First-principles data

Task: estimate the r²SCAN+D3(BJ) result for a neutral Li_i center in LiOH in #129 (48-atom host supercell, chemical potentials taken from the elemental phases).
Answer: E_form 0.93 eV

Task: estimate the r²SCAN+SOC result for a neutral V_N center in Hf6NO in #148 (32-atom host supercell, chemical potentials taken from the elemental phases) (remark: doubtful: it includes the strain energy of another functional's geometry).
Answer: E_form 3.98 eV